Computed values

Crystal & Theory & Remark & Valence-band edge of the film above that of the substrate [eV] & Conduction-band edge of the film above that of the substrate [eV] \\
\hline
Gd3Ga5O12 (110) with a ZnTe (110) overlayer & r²SCAN+rVV10 with HSE06 band edges & 4f levels left out & 2.81 & -0.354 \\
cubic PbTiO3 (110) with a ZnAl2O4 (110) overlayer, coincidence cell 2 & r²SCAN+rVV10 with HSE06 band edges & - & -0.543 & 2.79 \\
Ba2CaWO6 (112) with a CdTe (110) overlayer & r²SCAN+rVV10 with HSE06 band edges & - & 2.52 & -0.434 \\
BaF2 (111) with a Ge2Sb2Te5 (0001) overlayer & r²SCAN+rVV10 with HSE06 band edges & - & 4.23 & -4.27 \\